Calculated properties

crystal & space group & case & method & ionization energy [eV] \\
\hline
tetragonal ScTiTaO$_{6}$ (100) surface & P4$_{2}$nm & 7.1 Å slab & r2SCAN & 8.10 \\